| Formula | Symmetry | Functional | Remark | Formation energy [eV/atom] | experimental value |
|---|---|---|---|---|---|
| PbGeO3 | C2/m | r2SCAN+rVV10 | doubtful: it includes the strain energy of another functional's geometry | -1.6 | - |
| CaMoO4 | I41/a | DFT (PBE) | doubtful: it includes the strain energy of another functional's geometry | -2.5 | formation enthalpy = -1541.4 kJ/mol, or -2.6626 eV/atom (single crystal, 298 K) |